Formula  Symmetry  Theory  Result
Al1 As3 Ca3  Pnma  DFT (r2SCAN)  Pugh's ratio B/G 1.53; longitudinal speed of sound 5.11 km/s; shear wave velocity 3.03 km/s; Debye velocity 3.35 km/s; Debye temperature (ΘD) 343 K; minimum phonon thermal conductivity 0.73 W/m-K
Ba1 Ga1 Si1  P6₃/mmc  DFT (r2SCAN)  partial DOS of Ba 5d states at EF per eV and Ba atom 0.67; partial DOS of Ga 4s states at EF per eV and Ga atom 0.018; partial DOS of Ga 4p states at EF per eV and Ga atom 0.29; partial DOS of Si 3p states at EF per eV and Si atom 0.16
Cu2 Ga1 S2 Se1  Cc  DFT (r2SCAN)  elastic modulus c46 -10.7 GPa
NbMnP  P-62m  DFT (r2SCAN)  ε2^inter(3 eV) 15; ε2^inter(5 eV) 9.4
KNiFe2Cl8  C2/m  r2SCAN+U+rVV10  formation energy from the elements -1.22 eV atom⁻¹
C₂H₁₄F₄N₂O₂V  P-1  r2SCAN+U+rVV10 shifted to the HSE06 gap  refractive index for 589 nm light polarised at an angle of 12° to the b-axis 1.50; refractive index at 589 nm for light polarized almost perpendicular to the bc plane 1.52; RI at 589 nm (32° from the c axis) 1.63
Mo1 Pt2 V1  Cmmm  DFT (r2SCAN)  ⟨μ_spin(V)⟩ including induced moments 0.71 μB
Al1 P1 S1 Zn1  R3m  DFT (r2SCAN)  average QTAIM charge of Zn 0.88 e; average QTAIM charge of Al 2.23 e; average QTAIM charge of P -1.91 e; average QTAIM charge of S -1.19 e
ordered SrPd₂Ge₀.₅Si₁.₅  P-4m2  DFT (r2SCAN)  partial DOS of Sr 4d states at EF per eV and Sr atom 0.43; partial DOS of Pd 4d states at EF per eV and Pd atom 0.27; partial DOS of Ge 4s states at EF per eV and Ge atom 0.062; partial DOS of Ge 4p states at EF per eV and Ge atom 0.42; partial DOS of Si 3p states at EF per eV and Si atom 0.55
Nb1 Ta4 Ti2  P-1  DFT (r2SCAN)  elastic modulus c44 46.3 GPa; elastic modulus c55 46.6 GPa; elastic modulus c66 43.7 GPa; elastic modulus c14 2.2 GPa; elastic modulus c15 -2.7 GPa; elastic modulus c16 -10.6 GPa
Ti2MnIr2AuAl2  P-4m2  DFT (r2SCAN)  mean Ti Bader volume 9.0 Å3; mean Mn Bader volume 14.4 Å3; mean Ir Bader volume 24.7 Å3; mean Au Bader volume 20.8 Å3; mean Al Bader volume 5.8 Å3
Mg8NiPt2  Immm  DFT (r2SCAN)  reflectivity at 450 nm 63 %; reflectivity at 550 nm 57 %; reflectivity at 633 nm 65 %; reflectivity at 650 nm 66 %
Au8 In2 Mn1  Immm  DFT (r2SCAN)  mean Mn Bader volume 11.1 Å3; mean Au Bader volume 20.0 Å3; mean In Bader volume 17.8 Å3
Sr2SiTe2Se2  P21/m  r2SCAN+rVV10 shifted to the HSE06 gap  index of refraction for b-polarized light (589 nm) 2.63; index of refraction for 589 nm light polarized perpendicular to the bc-plane 2.68; refractive index along the c axis at 589 nm 2.88
Hg1 In2 Se3  C2/m  r2SCAN+rVV10  atomic volume 31.2 Å3/atom
As2 Ge5 Te8  C2/m  r2SCAN+rVV10  maximum ρλ over the transport axes 52.2 ×10⁻¹⁶ Ω m²